{"compound": "Ir8Te5S7", "space_group": "P1", "method": "r²SCAN", "largest Te–ligand distance in the first coordination shell [Å]": 2.652}